Computed values

Formula & System & Method & Remark & log10 of the site-normalised net rate (s⁻¹) at 150 °C, parallel reactions not considered & log10 of the site-normalised net rate (s⁻¹) at 250 °C, parallel reactions not considered & log10 of the site-normalised net rate (s⁻¹) at 350 °C, parallel reactions not considered \\
\hline
amorphous HfO2 with 6.7 OH per nm² & reaction [C8H17S]* + HfCp(NMe2)3 → NMe2* + [C8H17S]Hf(C5H5)(NMe2)2 (HfCp(NMe2)3 = (cyclopentadienyl)tris(dimethylamido)hafnium) at a full inhibitor layer of 1-octanethiol (bound by OctSH + OH* → C8H17S* + H2O; 4.2 per nm²), less one molecule per cell,, 1.19 nm² cell, gas at 10 Pa & transition-state theory on r²SCAN+rVV10 & not checked against measurements; from a constrained structure, not a true saddle; one patch of a glass that a learned potential made; the separated products may be too high; with estimated vibrations & -12.5 & -11.5 & -10.8 \\